DFT results

We ran r2SCAN meta-GGA on Ti2PtCuIn2 (space group P-6m2) and found that its density ρ is 9.511 g/cc, its nearest-neighbor distance averaged over all atoms is 2.690 Å, its a is 4.562 Å, its lattice parameter c is 5.657 Å and its mean distance between the copper site and the 11 closest atoms is 2.867 Å.

When tetragonal BaSrZn (space group No. 123) (at the lattice parameters of BaCaZn) is calculated with r2SCAN meta-GGA, the ρ_ab (phonon-limited, 300 K) is 36.16 μΩ·cm, the phonon resistivity ρ_ph parallel to c at T = 300 K is 54.18 μΩ·cm, the EPC constant λ is 0.405 and the electronic mean free path ℓ at 300 K is 4.928 nm.

When cubic CaLaAuIn (space group No. 216) is calculated with MACE-MPA-0 (machine-learned potential), the formation enthalpy is -0.64 eV per atom.

When hexagonal Ti2NiPdGa2 (space group No. 187) (P = 12 GPa) is calculated with MACE-MPA-0 (machine-learned potential), the frequency of the lowest Γ-point optical mode (negative values denote imaginary frequencies) is 75.40 cm-1.

When rhombohedral MnCo3 (space group No. 166) is calculated with SevenNet-l3i5 (machine-learned potential), the c44 is 85.73 GPa, the Poisson's ratio (Hill) is 0.369, the polycrystalline P-wave velocity is 7.377 km/s, the polycrystalline shear wave velocity is 3.358 km/s and the Debye temperature derived from elastic moduli is 518.8 K.

When triclinic ordered InI0.5Cl0.5Br2 (space group No. 1) is calculated with rVV10, the bulk modulus B_0 is 15 GPa.

When TaIrCoNi (space group I-4m2) (on the lattice of TaIrPtNi) is calculated with r2SCAN meta-GGA, the computed energy gap is 0.00 eV.

When rhombohedral ordered Hf1.5Zr0.5NiGa3 (space group No. 160) is calculated with r2SCAN meta-GGA, the formation enthalpy is -0.54 eV per atom.